DFT results

With r²SCAN, we obtain for Be13Er (Fm-3c, cubic) an absorption of a small sphere in water (400 to 700 nm) of 15 μm²/μm³ and an absorption of a small sphere in water (700 to 1350 nm) of 8.3 μm²/μm³.
Calculations on Ti2PuBaO6 (P4/mmm, tetragonal) with r2SCAN+U yield an absorption of a small sphere in water (400 to 700 nm) of 2.8 μm²/μm³ and an absorption of a small sphere in water (700 to 1350 nm) of 14 μm²/μm³.
With r²SCAN, we obtain for Fe2TiP2 (P-3m1, trigonal) an absorption of a small sphere in water (400 to 700 nm) of 16 μm²/μm³ and an absorption of a small sphere in water (700 to 1350 nm) of 5.6 μm²/μm³.
With r²SCAN, we obtain for ZnAuTi2 (Pmmm, orthorhombic) an absorption of a small sphere in water (400 to 700 nm) of 18 μm²/μm³ and an absorption of a small sphere in water (700 to 1350 nm) of 6.3 μm²/μm³.
Calculations on InZn3La (Cmme, orthorhombic) with r²SCAN yield an absorption of a small sphere in water (400 to 700 nm) of 16 μm²/μm³ and an absorption of a small sphere in water (700 to 1350 nm) of 6.3 μm²/μm³.
Calculations on Pt2AgSe4 (Fd-3m, cubic) with r²SCAN yield an absorption of a small sphere in water (400 to 700 nm) of 14 μm²/μm³ and an absorption of a small sphere in water (700 to 1350 nm) of 6.6 μm²/μm³.
Calculations on CdAg2GeO4 (I-4, tetragonal) with r²SCAN yield an absorption of a small sphere in water (400 to 700 nm) of 4.5 μm²/μm³ and an absorption of a small sphere in water (700 to 1350 nm) of 0.87 μm²/μm³.
Calculations on PtTe (Cmcm, orthorhombic) with r²SCAN yield an absorption of a small sphere in water (400 to 700 nm) of 17 μm²/μm³ and an absorption of a small sphere in water (700 to 1350 nm) of 5.0 μm²/μm³.